| Crystal | Space group | System | Theory | Result |
|---|---|---|---|---|
| In₄Ga₂N₃As₃ | P3m1 | - | r2SCAN | unit-cell parameter a 3.794 Å; lattice constant c 19.17 Å; crystal density 6.014 g cm⁻³; ⟨dNN⟩ 2.262 Å |
| Ir-Ti compound IrTi₇ | Fm3̄m | - | r2SCAN | unit-cell parameter a 8.088 Å; crystal density 6.619 g cm⁻³; ⟨dNN⟩ 2.860 Å; shortest Ir–X distance (X any atom) 2.860 Å |
| Ni-Ir compound NiIr₅ | Cmmm | (001) plane strained biaxially by -1% | r2SCAN | unit-cell parameter a 3.777 Å; b-axis length 11.33 Å; lattice constant c 3.826 Å; crystal density 20.68 g cm⁻³; ⟨dNN⟩ 2.652 Å; minimum first-shell coordination distance d_min of Ir 2.640 Å |
| In₄GaAs₃Sb₂ | Imm2 | - | r2SCAN | unit-cell parameter a 3.974 Å; b-axis length 5.839 Å; lattice constant c 20.98 Å; crystal density 6.805 g cm⁻³; ⟨dNN⟩ 2.793 Å |